Calculated properties

crystal; symmetry; theory; remark; E_mix (ref. Bi2S2BrI and Bi2S2BrCl, both Pmm2) [meV per atom]
Bi4S4Br2ICl; Fmm2; rev-vdW-DF2; doubtful: the cell and its end members may not have kept one structure; 7.172